DFT results

Task: estimate the PBEsol ΔSCF on r2SCAN+rVV10 geometries result for a surface Hf atom (bonded to 7 O, and to F of the adsorbate; 2.4 Å below the adsorbate-free surface's top heavy atom) beside intact adsorbed MoF6 on hydroxyl-covered m-HfO₂(1̄11) with terminal OH at 2.3/nm², bridging OH at 2.3/nm² and H₂O at 2.3/nm² (adsorbate coverage of 0.76 per nm²) (remark: its lab check passed, but had no case like this; its calibration, in a metal, may not carry over; a bond of the surface opens; less sure for a transition metal in a compound).
Answer: Hf 4f7/2 core-level binding energy (CLBE, from the surface's pre-adsorption vacuum level, aligned to one measured peak) 20.97 eV